Computed values

| formula | space group | theory | number of electrons in occupied 5p states per I atom | centroid of the occupied I 5p PDOS (E_VBM = 0) [eV] |
|---|---|---|---|---|
| Cs3RbK4I8 | R-3m | r2SCAN+rVV10 | 5.7 | -0.48 |